First-principles data

Formula, System, Method, Remark, "Segregation energy at the most favorable segregation site, referenced to the lowest-energy bulk Cu site (negative means segregation is favorable) [eV]"
O at the Σ7 (111) twist grain boundary in fcc Cu, solute coverage 0.86 atoms/nm², RPBE, the same calculation in r2SCAN missed its lab check, -0.67